Simulation summary

| Crystal | Symmetry | Case | Method | Remark | Result |
|---|---|---|---|---|---|
| Al3TiHf12 | P4/mmm, tetragonal | - | BEEF-vdW | - | DOS near E_F (about ±0.4 eV) 1.031 states/eV per atom |
| Sc6InGa5 | Immm | - | N12 | - | DOS near E_F (about ±0.4 eV) 0.635 states/eV per atom |
| Mn4AuC2As | P-6m2 | Re substituting for Mn (site 1 of 2), 1 in 16 | PBEsol | - | DOS near E_F (about ±0.4 eV) 0.589 states/eV per atom; electron spin polarization in an energy window around E_F -21.65 %; M_tot per cell 30.58 μ_B; maximum atom-resolved spin moment 2.164 μ_B |
| CuCaBN | P4/nmm, tetragonal | - | r2SCAN+SOC | - | DOS near E_F (about ±0.4 eV) 0.250 states/eV per atom |
| PdRuLa2 | Fm-3m, cubic | - | TM | - | DOS near E_F (about ±0.4 eV) 0.605 states/eV per atom |
| delafossite CoPdO2 | R-3m, rhombohedral | - | SCAN+rVV10 | - | DOS near E_F (about ±0.4 eV) 0.161 states/eV per atom |
| BaVNiP2 | I-4m2 | - | SOGGA | - | DOS near E_F (about ±0.4 eV) 0.545 states/eV per atom; electron spin polarization in an energy window around E_F 29.45 %; maximum atom-resolved spin moment 0.971 μ_B |
| Mn3C | Pnma | - | MVS | - | DOS near E_F (about ±0.4 eV) 1.098 states/eV per atom |
| PdIrMg4Ge2 | P-6m2, hexagonal | Sn-for-Ge substitution (SnGe) (next to 3 Ir), 25% Sn | HSE03 | - | DOS near E_F (about ±0.4 eV) 0.176 states/eV per atom |
| Zn2Cu2Mg3P4 | P-3m1, trigonal | S-for-P substitution (SP) (3-fold site), 1 in 12 | r²SCAN | - | DOS near E_F (about ±0.4 eV) 0.144 states/eV per atom |
| Ni3Co3Fe2 | P-1, triclinic | - | PBEsol | - | DOS near E_F (about ±0.4 eV) 1.197 states/eV per atom; electron spin polarization in an energy window around E_F -43.64 %; maximum atom-resolved spin moment 2.339 μ_B |
| Ti5Te4 | I4/m, tetragonal | Zn-for-Ti substitution (ZnTi) (12-fold site), 1 in 15 | r²SCAN | - | DOS near E_F (about ±0.4 eV) 0.770 states/eV per atom |
| Sn4Au3CaBa2 | P-4m2, tetragonal | neutral native Ba interstitial (Ba_i), 30-atom cell | HSE06 | - | DOS near E_F (about ±0.4 eV) 0.337 states/eV per atom |
| ZnAg5CuNi | Pmmm, orthorhombic | - | r²SCAN | - | DOS near E_F (about ±0.4 eV) 0.367 states/eV per atom; ΔE_mix vs. P4/mmm NiCu6Zn and P4/mmm NiAg6Zn 37.17 meV atom⁻¹ |
| Mg3Ge2 | P43212, tetragonal | - | r²SCAN | - | DOS near E_F (about ±0.4 eV) 0.262 states/eV per atom |
| CeBaI4 | C2/c, monoclinic | Sr-for-Ba substitution (SrBa), 1 in 4 | LDA | doubtful | DOS near E_F (about ±0.4 eV) 1.565 states/eV per atom; electron spin polarization in an energy window around E_F 40.92 %; M_tot per cell 2.612 μ_B; maximum atom-resolved spin moment 1.247 μ_B |